Formula & Symmetry & Theory & Remark & Result \\
\hline
Ga$_3$In$_2$P$_3$S$_3$ & Pmm2, #25 & r²SCAN+SOC & - & valence spin splitting 0.00 meV; conduction spin splitting 0.00 meV \\
Bi$_3$CaO$_{14}$Ru$_4$ & C2, #5 & DFT-r2SCAN & - & mean Bader basin volume (Ca) 11.6 Å³; mean Bader basin volume (Bi) 16.5 Å³; mean Bader basin volume (Ru) 10.7 Å³; mean Bader basin volume (O) 12.0 Å³ \\
Li3Tb3ZrS8 & R-3m & r²SCAN shifted to the HSE06 gap & - & refractive index at long wavelengths 2.41; electronic permittivity 5.79; refractive index at 589 nm 2.57; birefringence at long wavelengths 0.152; birefringence at 589 nm 0.196; onset of direct absorption at 1 per μm 2.84 eV \\
As$_2$Cu$_2$O$_7$ & C2/m, #12 & r²SCAN+U & - & largest spin moment within a sphere 0.74 μB \\
BaNiScSe$_3$ & P$\bar{1}$, #2 & r²SCAN+rVV10 & - & mean Bader charge (Ba) 1.42 e; mean Bader charge (Ni) 0.31 e; mean Bader charge (Sc) 1.79 e; mean Bader charge (Se) -1.17 e \\
ScHfN & P3m1 & DFT-r2SCAN & - & interband ε2 (0.5 eV) 14; interband ε2 (0.75 eV) 13; interband ε2 (1 eV) 31; interband ε2 (1.25 eV) 26; interband ε2 (1.5 eV) 10; interband ε2 (2 eV) 12 \\
Mn$_2$S$_6$Ti & P$\bar{3}$m1, #164 & r²SCAN+rVV10 & - & magnetisation 0.42 T \\
Ga$_3$Ge$_2$IrY$_3$ & P$\bar{6}$2m, #189 & DFT-r2SCAN & metallic, and in good metals electrons carry most of the heat & bulk over shear modulus 1.54; longitudinal sound speed 4.92 km/s; transverse sound speed 2.90 km/s; mean sound speed 3.22 km/s; Debye temperature 355 K; minimum lattice thermal conductivity 0.82 W/(m K) \\